Calculated properties

amorphous indium zinc oxide with an atomic In:Zn ratio of 2:1, O atom (bonded to 4 In; 3.53 Å from the defect) at an O vacancy (charge +2; the missing O was bonded to 3 In; nearest metals In at 2.0 Å, In at 2.0 Å, In at 2.2 Å, In at 3.4 Å and In at 3.4 Å) by DFT (r2SCAN) (remark: such values missed their lab check; a learned potential made the glass; the sign means little, as η is near 1) → ¹⁷O QCC (C_Q) 1.88 MHz, electric field gradient asymmetry parameter 0.99
substitutional Ag on the Cu sublattice at the (211) twin boundary in θ-CuAl2, 1 solute atom per 0.74 nm² by DFT-PBEsol (remark: not checked against measurements) → solute-induced change in the work of separation per solute atom in the Rice-Wang model, lowest-energy site on either fracture surface (negative = embrittling) -0.60 eV
Si2N2O [Cmc21], C on N's site next to O on N's site, charge +1, spin 1/2, about C1 symmetry by r²SCAN on HSE06 geometries → spin population summed over all C atoms 0.79 electrons, spin population summed over all N atoms 0.10 electrons, spin population summed over all O atoms 0.07 electrons, spin population summed over all Si atoms 0.04 electrons
intact H2 molecule in the interstitial space of amorphous In–Ga–Zn oxide (In/Ga/Zn = 3/2/1), void-adjacent site average by DD-PBE0 + transition-state theory with r²SCAN prefactors (remark: a learned potential made the glass; not checked against measurements) → log10 of the per-second rate of H2 relocation over the lowest barrier, 0 charge state, 100 °C -0.6, log10 of the per-second rate of H2 relocation over the lowest barrier, 0 charge state, 250 °C 3.2, log10 of the per-second rate of H2 relocation over the lowest barrier, 0 charge state, 400 °C 5.2
Si(100)-(2×1):H,OH with one of each on every dimer and all OH along the same edge of the row, N atom (in a molecule with no bond to the surface; bonded to C and N; accepting an H bond from O) of intact adsorbed 1,2,4-triazole, coverage 0.85 × 10¹⁴ cm⁻² by r²SCAN ΔSCF on r²SCAN+rVV10 geometries (remark: the surface is metastable, as it has a lower form) → binding energy Eb of the nitrogen 1s level with respect to the vacuum level of the surface without adsorbates (calibrated to one measured line) 404.65 eV
interfacial Mn at coincident Ru(0001)/TaN(0001) (WC type, N-terminated), area per solute 1.01 nm², supercell with 16:13 surface cells, rotation angle 13.9°, in-plane strains in TaN of 2.2% and 2.2% by DFT-PBEsol (remark: not checked against measurements; an idealized interface, with no sites tried inside the TaN) → impurity segregation energy from substitutional solution in bulk ruthenium, energetically most favourable site (negative if bound) -0.66 eV
the reaction Ni(iPr-dad)2* → Ni(iPr-dad)* + iPr-dad* on Ni/Si-terminated NiSi(111) precovered with 2.6 H per nm², 1.54 nm² cell, iPr-dad: 1,4-diisopropyl-1,4-diazabutadiene by optB88-vdW//rev-vdW-DF2 (remark: the same calculation in rev-vdW-DF2 missed its lab check on clean surfaces' barriers; the layer rearranges into a higher form than its reference, and a lower one may exist; the clean surface's value is doubtful; DFT didn't follow the whole path; the saddle is mainly another motion than the bond's breaking; it binds differently on the clean surface) → coverage-induced shift of the transition-state energy from its clean-surface value, both relative to the gas phase 1.13 eV
amorphous 5:1:3 indium-gallium-zinc oxide, O atom (bonded to 3 In and 1 Zn; 3.34 Å from the defect) at an O vacancy holding one H (charge -1; as H on metal; the missing O was bonded to 3 In and 1 Zn; nearest metals In at 2.0 Å, In at 2.0 Å, Zn at 2.3 Å, In at 2.5 Å and In at 3.7 Å) by HSE06 on r²SCAN geometries (remark: such values missed their lab check; a learned potential made the glass; it may ionize in a larger cell; metals trap two of the electrons, and in HSE06 such forms are almost never as stable as charge +1) → ¹⁷O QCC (C_Q) -3.16 MHz
bare (110) surface of NiAl, ordered monolayer of the carboxylic acid C12H22O2 (R-COOH → RCOO* + ½ H2, R = undec-10-enyl) by optB88-vdW on rev-vdW-DF2 geometries (remark: not checked against measurements; a small difference, which magnifies errors) → grafting energy per additional molecule between grafting densities of 3.46 and 4.33 nm⁻² (negative = favourable) -3.3 eV
adsorbate-free Mo (110) facet, C atom (bonded to H and 2 C, and to Mo of the surface; C-C 1.44 to 1.45 Å, C-surface Mo 2.61 Å) of intact adsorbed NiCp2, coverage 0.89 × 10¹⁴ cm⁻² by r²SCAN on r²SCAN+rVV10 geometries (remark: partly dissociated, with a bond stretched by over 18%; at best metastable, as a reacted form is lower) → Bader atomic charge q(C) in the electronic ground state -0.21 e, Bader charge of C with the core hole (hole charge included) -1.24 e, screening electrons gained by the adsorbate with the core hole (Bader count, which overstates charge transfer) 0.84
β-Si3N4(0001) with 6.0 NH2 and 6.0 NH per nm², band of the symmetric N-H stretch of weakly hydrogen-bonded NH2 bonded to Si (5 modes per cell) at the reacting site before the step Ru(dmbd)(CO)3 → Ru(dmbd)(CO)2* + CO (dmbd = 2,3-dimethylbutadiene), 1.5 nm² cell by DFT-PBEsol (remark: such values missed their lab check in r2SCAN+rVV10) → intensity-weighted mean harmonic frequency 3367 cm^-1
reaction AlH3(N(CH3)3)* → AlH3* + N(CH3)3* on Al-terminated Al3Ta(110) precovered with 7.2 Br per nm², slab cell with a surface area of 1.4 nm² by optB88-vdW//rev-vdW-DF2 (remark: the same calculation in rev-vdW-DF2 missed its lab check on clean surfaces' barriers; the layer has a lower arrangement that the search missed; the surface itself rearranges; may include a further rebuilding of the surface; the saddle is mainly another motion than the bond's breaking; it binds differently on the clean surface) → coverage-induced shift of the transition-state energy from its clean-surface value, both relative to the gas phase 0.58 eV
cubic yttrium oxide, vanadium replacing yttrium, charge -1, spin 3/2, on the Y site with 6 O at a mean 2.28 Å, about S6 symmetry, nucleus: V with 6 O at 2.27 Å, part of the defect and with the most spin by DD-PBE0 on HSE06 geometries (remark: not checked against measurements) → ⁵¹V nuclear quadrupole coupling constant (NQCC) -0.70 MHz
the gas-phase insertion VCl4 + SiF2 → V(SiClF2)Cl3 by PBE0-D3(BJ)//ωB97X-D3(BJ) (remark: the same calculation in ωB97M-V missed its lab check on activation energies) → enthalpy barrier at 298 K with respect to the free reactants on the doublet potential energy surface -8.6 kJ/mol
SiH2I2 on Si-terminated Mo3Si(110) with a preadsorbed CO density of 3.0 × 10¹⁴ cm⁻², slab cell with a surface area of 1.35 nm² by rev-vdW-DF2 (remark: this method missed its lab check on clean surfaces; it may split as it lands) → Ead (negative = bound) -1.81 eV
MgZnO2 (Pmc21) with 12.5% of the Zn sites occupied by Mo (2.6×10²¹ cm⁻³), ordered alloy host, neutral dopants in a periodic supercell, lattice fixed at undoped r2SCAN values, Cs site, without spin-orbit coupling by DFT (r2SCAN) (remark: not checked against measurements; the host is distorted throughout the cell; another form is close in energy, and other methods may prefer it; the valence band edge is ill-defined) → calculated average energy above Ev of the dopant-induced gap band in the minority-spin channel 1.73 eV, calculated onset of the impurity band in the gap (minority spin, VBM set to zero) 1.21 eV, calculated top of the spin-down (minority) in-gap impurity band, referenced to the valence band top 1.92 eV, electron filling of the in-gap impurity band (minority spin) 100 %, percentage molybdenum character of the dopant-induced in-gap band in the minority spin channel 3 %, weight on the first coordination shell of Mo of the minority-spin impurity band (IB) within the bandgap 2 %